Computed values

ScInAl2N4 (space group P3m1), neutral point defect In_Sc, 32-atom cell, from the pure elements by r2SCAN meta-GGA → defect formation energy 3.7 eV
ZrTiH2 (space group Pmmm), neutral Zr vacancy, 32-atom cell, from the pure elements by r2SCAN+D3(BJ) → defect formation energy 2.8 eV
NiFeSb (space group R3m), neutral point defect V_Sb, 24-atom cell, from the pure elements by BLYP (remark: doubtful: it includes the strain energy of another functional's geometry) → defect formation energy 2.2 eV
MnVO4 (space group Pmn2_1), neutral point defect Vac_Mn, 24-atom cell, from the pure elements by GGA-PBE → defect formation energy 3.8 eV
Sn2SO3 (space group R-3m), neutral point defect V_Sn (6-fold site), 24-atom cell, from the pure elements by SevenNet-0 (machine-learned potential) → defect formation energy 7.3 eV
SbBN2 (space group P-3m1), neutral point defect V_N (next to 3 B), 32-atom cell, from the pure elements by MACE-MPA-0 (machine-learned potential) (remark: doubtful: it includes the strain energy of another functional's geometry) → defect formation energy 4.1 eV
IrO2 (space group P42/mnm), neutral O vacancy, 24-atom cell, Ir-rich by GGA-PBEsol → defect formation energy 2.3 eV
CaAg (space group Cmcm), neutral point defect Ca_i, 24-atom cell, Ca-rich by SevenNet-0 (machine-learned potential) → defect formation energy 1.7 eV
Ga5AlN4As2 (space group P3m1), neutral point defect As_N (site 3 of 4), 36-atom cell, from the pure elements by GGA-PBEsol → defect formation energy 1.4 eV
BaSrTi2O6 (space group I4mm), neutral Ti vacancy, 30-atom cell, from the pure elements by MACE-MPA-0 (machine-learned potential) → defect formation energy 13.8 eV
Mg7Al (space group P-6m2), neutral Al vacancy, 48-atom cell, Al-rich by PET-OMat-S (machine-learned potential) → defect formation energy 0.8 eV
TaNbWC3 (space group I4mm), neutral point defect W_Ta, 30-atom cell, from the pure elements by GGA-PBEsol (remark: doubtful: it includes the strain energy of another functional's geometry) → defect formation energy 1.6 eV
ilmenite-type ZnTiO3 (space group R-3), neutral Zn vacancy, 40-atom cell, from the pure elements by AM05 (remark: doubtful: it includes the strain energy of another functional's geometry) → defect formation energy 6.0 eV
Pb5HfTi4O15 (space group Cm), neutral point defect Ti_Pb (site 2 of 5), 25-atom cell, from the pure elements by r2SCAN meta-GGA → defect formation energy -1.6 eV
Mo4SeTe7 (space group Pm), neutral point defect V_Mo (site 1 of 4), 24-atom cell, from the pure elements by rev-vdW-DF2 → defect formation energy 2.9 eV
nevskite (bismuth monoselenide), neutral point defect Se_Bi (site 3 of 3), 36-atom cell, Bi-rich by SCAN (remark: doubtful: it includes the strain energy of another functional's geometry) → defect formation energy 2.1 eV
In5Ga3N8 (space group P-4), neutral point defect Ga_In (site 1 of 4), 32-atom cell, from the pure elements by PBE+D3 (remark: doubtful: it includes the strain energy of another functional's geometry) → defect formation energy -1.1 eV
AlPSe4 (space group C2), neutral Al vacancy, 36-atom cell, from the pure elements by rev-vdW-DF2 → defect formation energy 3.5 eV
HfTaSe4 (space group P-3m1), neutral point defect Hf_Ta, 24-atom cell, from the pure elements by optB88-vdW (remark: doubtful) → defect formation energy -1.9 eV
M'-type yttrium tantalate, neutral point defect H_i, 24-atom cell, from the pure elements by r2SCAN meta-GGA (remark: doubtful: it includes the strain energy of another functional's geometry) → defect formation energy 2.3 eV
GaAl2P2As (space group P1), neutral point defect V_P (site 2 of 4), 24-atom cell, from the pure elements by MACE-MPA-0 (machine-learned potential) → defect formation energy 3.2 eV
Ba2CuO2Te (space group P4/mmm), neutral point defect V_O, 24-atom cell, from the pure elements by PBE+D3(BJ) (remark: doubtful: it includes the strain energy of another functional's geometry) → defect formation energy 2.9 eV
Mg3Zn5O8 (space group Cm), neutral point defect V_O (site 4 of 6), 32-atom cell, from the pure elements by r2SCAN meta-GGA → defect formation energy 4.2 eV
Pb2Sn4Se3Te3 (space group P2/m), neutral point defect Se_Pb (next to 4 Se and 2 Te), 24-atom cell, from the pure elements by GGA-PBEsol → defect formation energy 1.8 eV